At the GGA-PBEsol level, N-substituted SrZrO3 perovskite (2 N replacing O, 1 O vacancy, 8-f.u. cell) (lowest arrangement found, stress-free, space group P1, pseudocubic axes a ≤ b ≤ c) (remark: not checked against measurements; the cell is polar, so this may be a frozen ferroelectric's response; includes local shifts around the defects) shows an ionic polarization calculated from formal charges of 4.2 μC cm⁻².
At the r2SCAN+rVV10 level, Mg-substituted perovskite BaZrO3 (1 Mg on Ba sites per 8 formula units) (stress-free, space group Amm2, pseudocubic axes a ≤ b ≤ c) (remark: not checked against measurements; the cell is polar, so this may be a frozen ferroelectric's response; includes local shifts around the defects) shows an ionic polarization calculated from formal charges of 17.1 μC cm⁻².
At the LDA level, a periodically repeated stack of (001)-oriented TiO2 and HfO2 layers on a common anatase lattice (5 and 1 cation planes in turn, stress-free, space group C2221, the ideal anatase cell's axes a ≤ b) (remark: not checked against measurements; functionals disagree on whether it's polar) shows an ionic polarization calculated from formal charges of 0.0 μC cm⁻².
At the GGA-PBEsol level, Ti-site co-substituted BaTiO3 perovskite (1 Al + 1 Nb, 8-f.u. cell) (lowest arrangement found, stress-free, space group Cm, pseudocubic axes a ≤ b ≤ c) (remark: not checked against measurements; the cell is polar, so this may be a frozen ferroelectric's response; includes local shifts around the defects) shows an ionic polarization calculated from formal charges of 14.0 μC cm⁻².
At the GGA-PBEsol level, a BaTiO3/BaZrO3 superlattice (perovskite structure, (110) orientation) (1 and 1 cation planes in turn, stress-free, space group P4mm, pseudocubic axes a ≤ b) (remark: not checked against measurements; the cell is polar, so this may be a frozen ferroelectric's response) shows an ionic polarization calculated from formal charges of 17.3 μC cm⁻².
According to r2SCAN+rVV10, a superlattice built from repeated rutile TiO2/HfO2 (101) bilayers (3 and 1 cation planes in turn, stress-free, space group P21/c, the ideal rutile cell's axes) (remark: not checked against measurements; the rutile cell can't hold a distortion that may lower it; functionals disagree on whether it's polar; undoped rutile TiO2 comes out much too soft) has an ionic polarization calculated from formal charges of 0.0 μC cm⁻².